According to r²SCAN, S-doped AlSb (F-43m, 2.7×10²⁰ cm⁻³, 1.56% of Sb sites substituted) (ordered doping with neutral centers, lattice parameters constrained to undoped r2SCAN+rVV10 values, excluding spin-orbit coupling) (remark: not checked against measurements) has a calculated host bandgap before doping of 1.469 eV. According to r²SCAN, GaN (P63mc) with In on 1.39% of the Ga sites (6.1×10²⁰ cm⁻³) (periodic array of neutral dopants, at the undoped r2SCAN lattice, no spin-orbit coupling) (remark: not checked against measurements) has a calculated host bandgap before doping of 2.326 eV and a calculated occupied–unoccupied gap of the doped cell on the sampled k-grid of 2.302 eV. At the HSE06 on r²SCAN geometries level, rutile GeO2 (P42/mnm) doped with W on 4.17% of the Ge sites (1.5×10²¹ cm⁻³) (neutral dopants repeated periodically, r2SCAN lattice constants of the undoped host, site symmetry mmm (D_2h), SOC neglected) (remark: not checked against measurements) shows a calculated host bandgap before doping of 3.720 eV. At the HSE06 on r²SCAN geometries level, sulfur-doped Si3Ge (P-4m2) containing 7.5×10²⁰ cm⁻³ of substitutional S_Si (2.08% of that sublattice) (ordered alloy, periodic neutral dopants, site beside 2 Si and 2 Ge, undoped r2SCAN lattice, site symmetry mm2, no SOC) (remark: not checked against measurements) shows a calculated host bandgap before doping of 0.908 eV. At the HSE06 on r²SCAN geometries level, InGaZnO4 (R3m) with B on 11.1% of the Ga sites (1.4×10²¹ cm⁻³) (crystal with Ga and Zn in separate layers, periodic array of neutral dopants, at the undoped r2SCAN lattice, site symmetry m, no spin-orbit coupling) (remark: not checked against measurements) shows a calculated host bandgap before doping of 2.995 eV.